Calculated properties

We ran DFT-PBEsol on LiMgBi (P4/nmm) and found that its electronic density of states near the Fermi level (within about 0.4 eV) is 0.201 states/eV per atom.
We ran DFT-PBE on Hf3ZrSiCN2 (Pm) (SL with (m, n) = (1, 1)) and found that its electronic density of states near the Fermi level (within about 0.4 eV) is 0.303 states/eV per atom.
When TaMoSe2S2 (P-6m2) (2 + 2 superlattice) is calculated with rev-vdW-DF2 (remark: doubtful), the electronic density of states near the Fermi level (within about 0.4 eV) is 0.353 states/eV per atom.
We ran DFT-PBEsol on ordered Hf0.25Zr0.25Ti0.5Si (P-1) (SL with (m, n) = (2, 2)) and found that its electronic density of states near the Fermi level (within about 0.4 eV) is 0.353 states/eV per atom.
When AlB2-type TaB2 (P6/mmm) is calculated with PW91, the electronic density of states near the Fermi level (within about 0.4 eV) is 0.328 states/eV per atom.
When ZrSnSe2S2 (Pm) (SL with (m, n) = (1, 1)) is calculated with r2SCAN+rVV10, the electronic density of states near the Fermi level (within about 0.4 eV) is 0.125 states/eV per atom.
We ran DFT (LDA) on NbMoSSeTe2 (P3m1) (2 + 2 superlattice) and found that its electronic density of states near the Fermi level (within about 0.4 eV) is 0.458 states/eV per atom and its largest local magnetic moment (spin contribution) is 0.000 μ_B.
We ran DFT (LDA) on fcc Pd (remark: doubtful) and found that its electronic density of states near the Fermi level (within about 0.4 eV) is 1.697 states/eV per atom.
We ran DFT-PBEsol on A15 Nb3Ga (Pm-3n) and found that its electronic density of states near the Fermi level (within about 0.4 eV) is 1.271 states/eV per atom.
We ran DFT (r2SCAN) on CoPt2Cu3 (P3m1) and found that its electronic density of states near the Fermi level (within about 0.4 eV) is 0.548 states/eV per atom, its spin polarisation of the electronic states near the Fermi level is -40.42 % and its largest local magnetic moment (spin contribution) is 2.044 μ_B.
We ran DFT (r2SCAN) on Li2CuGe (F-43m) and found that its electronic density of states near the Fermi level (within about 0.4 eV) is 0.257 states/eV per atom.
When MnP-type PdSi (Pnma) is calculated with LAK, the electronic density of states near the Fermi level (within about 0.4 eV) is 0.244 states/eV per atom.
We ran r2SCAN+D3(BJ) on In2AlNSb2 (I-4m2) (remark: doubtful: the average over energy may be far from the value at the Fermi level itself, and can even change the other way) and found that its electronic density of states near the Fermi level (within about 0.4 eV) is 0.225 states/eV per atom.
We ran DFT-PBE on Fe2Co2PdPtNi2 (Pmmm) (SL with (m, n) = (1, 1)) and found that its electronic density of states near the Fermi level (within about 0.4 eV) is 0.765 states/eV per atom, its spin polarisation of the electronic states near the Fermi level is -52.58 % and its largest local magnetic moment (spin contribution) is 2.939 μ_B.
When ordered Sn0.5Ge0.5SSe0.75Te0.25 (P3m1) (SL with (m, n) = (2, 2)) is calculated with r2SCAN+rVV10, the electronic density of states near the Fermi level (within about 0.4 eV) is 0.202 states/eV per atom.
When Fe2Pt4CuNi (P4/mmm) (SL with (m, n) = (1, 1)) is calculated with DFT-PBE (remark: not the ground state), the electronic density of states near the Fermi level (within about 0.4 eV) is 0.881 states/eV per atom, the spin polarisation of the electronic states near the Fermi level is -51.46 % and the largest local magnetic moment (spin contribution) is 3.189 μ_B.